Computed values

Q: What does r²SCAN+U+rVV10 give for ordered AlW<sub>0.5</sub>Mo<sub>0.5</sub>O<sub>2</sub>Cl<sub>4</sub> [C2/m, #12]?
A: The maximum local magnetic moment is 0.51 Bohr magnetons, the μ_0M_s is 0.00 T and the energy change from FM to the most stable non-FM ordering is -1 meV per magnetic atom.